When the (11-20) surface of GaAlSb2 (space group R3m) (8.6 Å film) is calculated with LDA, the CBM depth below vacuum is 4.31 eV.
When a nanosheet of α-zirconium nitride bromide (2 layers) is calculated with r2SCAN+D3(BJ), the CBM depth below vacuum is 4.46 eV.
We ran PBE on the (001) surface plane of KSbS2 (space group C2/c) (8.9 Å film) and found that its CBM depth below vacuum is 3.20 eV.
We ran r2SCAN+rVV10 on a nanosheet of boron nitride (BN) (space group P-6m2) (3 layers) and found that its CBM depth below vacuum is 1.05 eV. Experiment gives BN (cubic, F-43m) an electron affinity of -0.3 eV.
We ran PBE on a nanosheet of ordered In0.5Ga0.5S and found that its CBM depth below vacuum is 4.19 eV.
We ran PBE on the (100) surface of In5P3As2 (space group Imm2) (6.4 Å film) and found that its CBM depth below vacuum is 4.45 eV.
When the (111) surface plane of cubic argentous oxide (space group Pn-3m) (5.4 Å film) is calculated with HSEsol, the CBM depth below vacuum is 4.41 eV.
When the (11-20) surface plane of Ca3S2Se (space group P-6m2) (8.0 Å film) is calculated with r2SCAN, the CBM depth below vacuum is 2.11 eV.
We ran PBE0@PBE on the (100) surface plane of Cs3BrI2 (space group Cmmm) (12.6 Å film) and found that its CBM depth below vacuum is 0.84 eV.
When Ga substituting for Bi (site 2 of 4) in a sheet of Bi4SSe5 (1 in 8) is calculated with PBEsol, the CBM depth below vacuum is 4.94 eV.
We ran LDA on a thin (001)-oriented layer of magnesium monoxide (MgO) (about 8 Å thick, with S for the outermost O) and found that its CBM depth below vacuum is 4.26 eV.
We ran HSE06@PBE on the (010) surface plane of ordered Ge0.5Si0.5O2 (space group Pc) (15.3 Å film) and found that its CBM depth below vacuum is 4.57 eV.